transition-state theory on rev-vdW-DF2//r2SCAN+rVV10 predicts that the reaction Ru(tmm)(CO)3 → Ru(tmm)(CO)2* + CO* (Ru(tmm)(CO)3 = tricarbonyl(trimethylenemethane)ruthenium) at a full inhibitor layer of trichloro(propyl)silane (bound by Si(nPr)Cl3 → SiC3H7Cl2* + Cl*; 2.0 per nm²) on clean (111) facet of Cu (A = 1.48 nm², P = 10 Pa) (remark: not checked against measurements; a spectator ligand has slipped on or left its metal; the inhibitors move aside, over an unknown barrier; the product can fall back, so it assumes a further step that takes 1 s; with estimated vibrations) has a log10 of the net rate per site in s⁻¹, ignoring competing reactions (150 °C) of -33.1, a log10 of the net rate per site in s⁻¹, ignoring competing reactions (250 °C) of -29.3 and a log10 of the net rate per site in s⁻¹, ignoring competing reactions (350 °C) of -26.7. transition-state theory on HSE06-D3(BJ)//r2SCAN+rVV10 predicts that the reaction O-H* + HfI4 → O-HfI3* + HI at a full inhibitor layer of (dimethylamino)trimethylsilane (bound by SiMe3(NMe2) + H* → SiC3H9* + C2H7N; 2.8 per nm²), less one molecule per cell, on amorphous SiO2 surface with an OH density of 4.1 nm⁻² (A = 1.45 nm², P = 10 Pa) (remark: not checked against measurements; one patch of a glass that a learned potential made; the slab has a lower form; with estimated vibrations) has a log10 of the net rate per site in s⁻¹, ignoring competing reactions (150 °C) of 2.9, a log10 of the net rate per site in s⁻¹, ignoring competing reactions (250 °C) of 2.1 and a log10 of the net rate per site in s⁻¹, ignoring competing reactions (350 °C) of 1.5.